Calculated properties

## B2 Ru3 Y1 (P6/mmm), neutral missing Y atom, 36-site supercell, all Δμ = 0 relative to the elemental phases
DFT-PBEsol results
formation energy: 4.5 eV

## In3 O6 Sc1 (R3), neutral Sc self-interstitial, 30-site supercell, all Δμ = 0 relative to the elemental phases
PET-OMat-S (machine-learned potential) results
formation energy: -0.3 eV

## As1 Ga4 P2 Sb1 (I-4), neutral Ga-on-As antisite defect, 40-site supercell, all Δμ = 0 relative to the elemental phases
r²SCAN+D4 results
formation energy: 2.2 eV

## TaC (F-43m), neutral F interstitial, 32-atom cell, C-rich
PET-MAD-S 1.6 (machine-learned potential) results
formation energy: -1.6 eV

## O8 Si2 Ta1 Y1 (I-4m2), neutral missing Si atom (site 2 of 2), 36-site supercell, all Δμ = 0 relative to the elemental phases
DFT-PBEsol results
formation energy: 11.0 eV

## N3 Ta1 Ti1 W1 (P3m1), neutral missing N atom (next to 3 Ti and 3 W), 24-site supercell, all Δμ = 0 relative to the elemental phases
DFT (r2SCAN) results
formation energy: 4.0 eV

## Al4 As3 P1 (Amm2), neutral missing Al atom (next to 3 As and 1 P), 32-site supercell, all Δμ = 0 relative to the elemental phases
DFT-PBEsol results
formation energy: 4.2 eV

## C1 N1 Nb2 (R-3m), neutral missing N atom, 28-site supercell, all Δμ = 0 relative to the elemental phases
DFT (LDA) results
remark: doubtful: it includes the strain energy of another functional's geometry
formation energy: 2.5 eV